Calculated properties

## Ge3AsP2 (C2/m), sheet, 1 layer
r2SCAN+D3(BJ) results
nearest-neighbor distance averaged over all atoms: 2.351 Å
distance between the outermost atomic planes: 4.825 Å
unit cell dimension a: 3.657 Å
lattice constant b: 21.41 Å

## TaSiTe (No. 129), 2D sheet, number of layers: 3
r2SCAN+D3(BJ) results
nearest-neighbor distance averaged over all atoms: 2.661 Å
distance between the outermost atomic planes: 27.00 Å
average spacing between adjacent layers: 10.10 Å

## (100) HfTi<sub>2</sub>N surface (No. 65), 9.1 Å thin film
r2SCAN meta-GGA results
nearest-neighbor distance averaged over all atoms: 2.101 Å
slab thickness between the outermost nuclei: 7.095 Å
shortest interatomic distance d<sub>min</sub>: 2.048 Å

## (110) V<sub>3</sub>C surface (No. 63), 8.4 Å thin film
r2SCAN meta-GGA results
nearest-neighbor distance averaged over all atoms: 2.144 Å
slab thickness between the outermost nuclei: 7.495 Å
shortest interatomic distance d<sub>min</sub>: 2.091 Å

## MgTi4N5 (Immm), (001) surface, 7.5 Å film
r2SCAN meta-GGA results
nearest-neighbor distance averaged over all atoms: 2.026 Å
slab thickness between the outermost nuclei: 5.920 Å
shortest interatomic distance d<sub>min</sub>: 1.965 Å

## BaB6 (Pm-3m), (110) surface, 12.0 Å film
GGA-PBEsol results
nearest-neighbor distance averaged over all atoms: 1.897 Å
slab thickness between the outermost nuclei: 10.63 Å
shortest interatomic distance d<sub>min</sub>: 1.595 Å

## (010) Mg<sub>2</sub>RhNiSb<sub>2</sub> surface (No. 72), 6.2 Å thin film
r2SCAN meta-GGA results
nearest-neighbor distance averaged over all atoms: 2.653 Å
slab thickness between the outermost nuclei: 3.391 Å
shortest interatomic distance d<sub>min</sub>: 2.636 Å

## (10-10) WCo<sub>5</sub> surface (No. 189), 15.1 Å thin film
GGA-PBEsol results
nearest-neighbor distance averaged over all atoms: 2.431 Å
slab thickness between the outermost nuclei: 13.76 Å
shortest interatomic distance d<sub>min</sub>: 2.370 Å

## (11-20) Mo<sub>2</sub>Ru<sub>3</sub>Ni surface (No. 187), 4.1 Å thin film
GGA-PBEsol results
nearest-neighbor distance averaged over all atoms: 2.474 Å
slab thickness between the outermost nuclei: 2.601 Å
shortest interatomic distance d<sub>min</sub>: 2.191 Å

## Hf<sub>3</sub>S<sub>5</sub>Te (No. 157), 2D sheet, number of layers: 4
HSE06+D3 results
nearest-neighbor distance averaged over all atoms: 2.564 Å
distance between the outermost atomic planes: 22.14 Å
average spacing between adjacent layers: 6.280 Å

## (11-20)-oriented trigonal ScRbGeCl6 surface (P312), 10.0 Å film
r2SCAN meta-GGA results
nearest-neighbor distance averaged over all atoms: 2.509 Å
slab thickness between the outermost nuclei: 10.10 Å
shortest interatomic distance d<sub>min</sub>: 2.277 Å

## (11-20) GeSi<sub>3</sub>C surface (No. 166), 5.4 Å thin film
r2SCAN meta-GGA results
nearest-neighbor distance averaged over all atoms: 2.066 Å
slab thickness between the outermost nuclei: 4.580 Å
shortest interatomic distance d<sub>min</sub>: 1.350 Å

## CaAg2GeSi (I4mm), (100) surface, 8.5 Å film
GGA-PBEsol results
nearest-neighbor distance averaged over all atoms: 2.565 Å
slab thickness between the outermost nuclei: 6.939 Å
shortest interatomic distance d<sub>min</sub>: 2.327 Å

## (100) V<sub>4</sub>Pd surface (No. 69), 10.7 Å thin film
GGA-PBEsol results
nearest-neighbor distance averaged over all atoms: 2.456 Å
slab thickness between the outermost nuclei: 9.650 Å
shortest interatomic distance d<sub>min</sub>: 2.345 Å

## (10-10) Cs<sub>2</sub>BiF<sub>6</sub> surface (No. 164), 5.6 Å thin film
r2SCAN meta-GGA results
nearest-neighbor distance averaged over all atoms: 2.339 Å
slab thickness between the outermost nuclei: 3.475 Å
shortest interatomic distance d<sub>min</sub>: 2.121 Å

## (11-20) MgSc<sub>2</sub>Se surface (No. 166), 5.4 Å thin film
r2SCAN meta-GGA results
nearest-neighbor distance averaged over all atoms: 2.701 Å
slab thickness between the outermost nuclei: 4.440 Å
shortest interatomic distance d<sub>min</sub>: 2.608 Å

## (010) Sr<sub>2</sub>Ag<sub>2</sub>In surface (No. 15), 6.1 Å thin film
GGA-PBEsol results
nearest-neighbor distance averaged over all atoms: 2.921 Å
slab thickness between the outermost nuclei: 4.968 Å
shortest interatomic distance d<sub>min</sub>: 2.715 Å

## TaWCo4 (P63mc), (10-10) surface, 8.1 Å film
r2SCAN meta-GGA results
nearest-neighbor distance averaged over all atoms: 2.389 Å
slab thickness between the outermost nuclei: 6.890 Å
shortest interatomic distance d<sub>min</sub>: 2.195 Å

## MgAuIn, slab cut parallel to the (110) plane, approximately 9 Å thick, with Cu on the outermost Au sites
GGA-PBEsol results
nearest-neighbor distance averaged over all atoms: 2.654 Å
distance between the outermost atomic planes: 6.628 Å
nearest-neighbor distance between a substituted site and the rest of the film: 2.630 Å

## (001) CsHg<sub>2</sub>GaTe<sub>4</sub> surface (No. 23), 14.1 Å thin film
HSE06 hybrid DFT results
nearest-neighbor distance averaged over all atoms: 2.811 Å
slab thickness between the outermost nuclei: 13.26 Å
shortest interatomic distance d<sub>min</sub>: 2.639 Å

## Fe<sub>2</sub>Co<sub>3</sub>, slab cut parallel to the (0001) plane, film thickness ~10 Å, {111}-oriented with respect to the parent cubic axes, Ru in place of the outermost Fe
GGA-PBEsol results
nearest-neighbor distance averaged over all atoms: 2.445 Å
distance between the outermost atomic planes: 8.143 Å
nearest-neighbor distance between a substituted site and the rest of the film: 2.521 Å

## CrPd2O6 (C2/m), sheet, 3 layers
r2SCAN+rVV10 results
nearest-neighbor distance averaged over all atoms: 1.958 Å
distance between the outermost atomic planes: 10.65 Å
average spacing between adjacent layers: 4.331 Å

## (100) CdSn<sub>2</sub>Te<sub>3</sub> surface (No. 139), 4.4 Å thin film
r2SCAN meta-GGA results
nearest-neighbor distance averaged over all atoms: 2.907 Å
slab thickness between the outermost nuclei: 4.571 Å
shortest interatomic distance d<sub>min</sub>: 2.856 Å

## Co3Pd (I4/mmm), (100) surface, 7.2 Å film
r2SCAN meta-GGA results
nearest-neighbor distance averaged over all atoms: 2.496 Å
slab thickness between the outermost nuclei: 5.696 Å
shortest interatomic distance d<sub>min</sub>: 2.466 Å

## Ti5AlPb2 (I4/mcm), (101) surface, 9.3 Å film
r2SCAN meta-GGA results
nearest-neighbor distance averaged over all atoms: 2.725 Å
slab thickness between the outermost nuclei: 7.978 Å
shortest interatomic distance d<sub>min</sub>: 2.610 Å

## MgRh2Ni (I-4m2), (100) surface, 5.6 Å film
r2SCAN meta-GGA results
nearest-neighbor distance averaged over all atoms: 2.569 Å
slab thickness between the outermost nuclei: 4.128 Å
shortest interatomic distance d<sub>min</sub>: 2.500 Å

## Hf<sub>2</sub>Zr<sub>2</sub>S<sub>7</sub>Se (No. 8), 2D sheet, 1 monolayer
r2SCAN+D3(BJ) results
nearest-neighbor distance averaged over all atoms: 2.552 Å
distance between the outermost atomic planes: 3.084 Å
unit cell dimension a: 3.668 Å
lattice constant b: 12.70 Å

## (100) SrY<sub>4</sub>Se<sub>5</sub> surface (No. 12), 11.8 Å thin film
r2SCAN meta-GGA results
nearest-neighbor distance averaged over all atoms: 2.835 Å
slab thickness between the outermost nuclei: 12.03 Å
shortest interatomic distance d<sub>min</sub>: 2.730 Å

## (001) WMo<sub>2</sub>O<sub>6</sub> surface (No. 136), 16.2 Å thin film
r2SCAN meta-GGA results
nearest-neighbor distance averaged over all atoms: 1.955 Å
slab thickness between the outermost nuclei: 14.86 Å
shortest interatomic distance d<sub>min</sub>: 1.909 Å

## (010) Ir<sub>6</sub>Zn<sub>5</sub>Ge surface (No. 65), 19.1 Å thin film
r2SCAN meta-GGA results
nearest-neighbor distance averaged over all atoms: 2.562 Å
slab thickness between the outermost nuclei: 17.43 Å
shortest interatomic distance d<sub>min</sub>: 2.494 Å

## Zr4CN3 (P4/mmm), (110) surface, 9.2 Å film
r2SCAN meta-GGA results
nearest-neighbor distance averaged over all atoms: 2.203 Å
slab thickness between the outermost nuclei: 7.112 Å
shortest interatomic distance d<sub>min</sub>: 2.080 Å

## (11-20) CaLaPTe surface (No. 160), 6.5 Å thin film
HSE06 hybrid DFT results
nearest-neighbor distance averaged over all atoms: 2.901 Å
slab thickness between the outermost nuclei: 4.756 Å
shortest interatomic distance d<sub>min</sub>: 2.680 Å